Calculated properties

Formula; System; Method; Remark; Thermochemical threshold energy at 0 K [eV]
neutral loss of CO on electron ionization of gaseous Co(CO)(NO)(PH3) (products: Co(NO)(PH3)⁺ + CO + 2 e⁻); -; B2GP-PLYP-D3(BJ)//ωB97X-D3(BJ); "not checked against measurements; a ground state's spin is unsure"; 8.62
the gas-phase dissociative ionization e⁻ + GeI4 → GeI3 + I⁺ + 2 e⁻; -; CCSD(T)//ωB97X-D3(BJ); not checked against measurements; 12.51
gas-phase dissociative ionization e⁻ + MoCl5(NHMe) → MoCl4(NHMe) + Cl⁺ + 2 e⁻; -; r²SCAN-D4//ωB97X-D3(BJ); not checked against measurements; 14.66
gas-phase DI channel e⁻ + ReI3 → 2e⁻ + ReI2⁺ + I; -; CCSD(T)//ωB97X-D3(BJ); not checked against measurements; 10.43
gas-phase ion-pair formation e⁻ + ZrCpH3 → ZrH3⁺ + Cp⁻ + e⁻; -; PBE0-D3(BJ)//ωB97X-D3(BJ); not checked against measurements; 10.35
electron-induced heterolytic cleavage MoCl3Br2 → MoCl3Br⁺ + Br⁻ in the gas phase; -; PBE0-D3(BJ)//ωB97X-D3(BJ); not checked against measurements; 6.70
gas-phase DI channel e⁻ + NiHCl → 2e⁻ + NiH⁺ + Cl; -; r²SCAN-D4//ωB97X-D3(BJ); not checked against measurements; 12.24
the gas-phase dissociative ionization e⁻ + n-C4H10 → nPr + CH3⁺ + 2 e⁻; parent molecule: butane; ωB97M-V//ωB97X-D3(BJ); -; 13.51
cleavage of the SnH–vinyl bond upon electron attachment to the isolated molecule to give the SnH⁻ anion and C2H3; -; ωB97M-V//ωB97X-D3(BJ); not checked against measurements; 1.64
gas-phase dissociative electron attachment e⁻ + AlMe(SiH3) → Al(SiH3)⁻ + CH3; -; PBE0-D3(BJ)//ωB97X-D3(BJ); not checked against measurements; 1.35
dissociative electron attachment to gas-phase ZnH(CF3) yielding H⁻ and Zn(CF3); -; r²SCAN-D4//ωB97X-D3(BJ); not checked against measurements; 2.57
the gas-phase dissociative ionization e⁻ + FeCl2(CO)2 → FeCl2(CO) + CO⁺ + 2 e⁻; -; r²SCAN-D4//ωB97X-D3(BJ); not checked against measurements; 14.62
gas-phase ion-pair formation e⁻ + YMe3 → YMe2⁺ + CH3⁻ + e⁻; -; B2GP-PLYP-D3(BJ)//ωB97X-D3(BJ); not checked against measurements; 8.50
gas-phase reaction e + Zr(GeH3)Cl3 → Zr(GeH3)Cl2 + Cl⁺ + 2e; -; PBE0-D3(BJ)//ωB97X-D3(BJ); not checked against measurements; 18.05
gas-phase ion-pair formation e⁻ + BMe2(NEt2) → BMe(NEt2)⁺ + CH3⁻ + e⁻; -; PBE0-D3(BJ)//ωB97X-D3(BJ); not checked against measurements; 9.75
the gas-phase ion-pair formation e⁻ + Co(MeCp) → Co⁺ + MeCp⁻ + e⁻; -; r²SCAN-D4//ωB97X-D3(BJ); not checked against measurements; 9.19
capture of a free electron by vapor-phase AlCl2(PH3) with dissociation to AlCl2⁻ + PH3; -; ωB97M-V//ωB97X-D3(BJ); not checked against measurements; -1.97
gas-phase dissociative electron attachment e⁻ + MoF5(SMe) → MoF4(SMe) + F⁻; -; ωB97M-V//ωB97X-D3(BJ); not checked against measurements; -0.44
capture of a free electron by vapor-phase SiH2(NSi2H6) with dissociation to SiH2⁻ + NSi2H6; -; CCSD(T)//ωB97X-D3(BJ); not checked against measurements; 2.68
the gas-phase dissociative electron attachment e⁻ + MoCp(CO)2 → Mo(CO)2 + Cp⁻; -; ωB97M-V//ωB97X-D3(BJ); "not checked against measurements; a ground state's spin is unsure"; 2.70
electron-induced heterolytic cleavage Ta(SiH3)Cl4 → Ta(SiH3)Cl3⁺ + Cl⁻ in the gas phase; -; ωB97M-V//ωB97X-D3(BJ); not checked against measurements; 7.40
gas-phase dissociative electron attachment e⁻ + Cu(acac)(PH3) → Cu(PH3) + acac⁻; acac: acetylacetonato; ωB97M-V//ωB97X-D3(BJ); not checked against measurements; 1.58
gas-phase formation of the bare Co⁺ ion via e⁻ + Co(OAc) → Co⁺ + OAc + 2e⁻; -; B2GP-PLYP-D3(BJ)//ωB97X-D3(BJ); "not checked against measurements; spin-contaminated; an electronic state is unsure"; 10.71
gas-phase dissociative ionization e⁻ + Zr(iPr)(OMe)3 → Zr(OMe)3⁺ + iPr + 2 e⁻; -; ωB97M-V//ωB97X-D3(BJ); not checked against measurements; 8.53
gas-phase dissociative ionization e⁻ + ZrF4(NMe3) → ZrF3(NMe3)⁺ + F + 2 e⁻; -; PBE0-D3(BJ)//ωB97X-D3(BJ); not checked against measurements; 12.09
dissociative electron attachment to gas-phase MgBr(NH2) yielding Br⁻ and Mg(NH2); -; CCSD(T)//ωB97X-D3(BJ); not checked against measurements; 0.97
neutral loss of CO on electron ionization of gaseous PtBr(CO) (products: PtBr⁺ + CO + 2 e⁻); -; B2GP-PLYP-D3(BJ)//ωB97X-D3(BJ); not checked against measurements; 12.00
gas-phase dissociative ionization e⁻ + GeH3Et → GeH2Et⁺ + H + 2 e⁻; -; B2GP-PLYP-D3(BJ)//ωB97X-D3(BJ); not checked against measurements; 10.65
gas-phase reaction e + FeI2 → FeI + I⁺ + 2e; -; B2GP-PLYP-D3(BJ)//ωB97X-D3(BJ); "not checked against measurements; includes a large, rough spin-orbit shift; a ground state's spin is unsure"; 13.62
the gas-phase dissociative electron attachment e⁻ + CFBr3 → CBr3 + F⁻; -; CCSD(T)//ωB97X-D3(BJ); not checked against measurements; 1.06
the gas-phase ion-pair formation e⁻ + GaMe(iBu) → GaMe⁺ + iBu⁻ + e⁻; -; ωB97M-V//ωB97X-D3(BJ); not checked against measurements; 8.99
formation of a rearranged SiCl3CHSiCl3⁺ ion via e⁻ + CH2(SiCl3)2 → SiCl3CHSiCl3⁺ + H + 2e⁻ in the gas phase; parent molecule: bis(trichlorosilyl)methane; r²SCAN-D4//ωB97X-D3(BJ); not checked against measurements; 12.87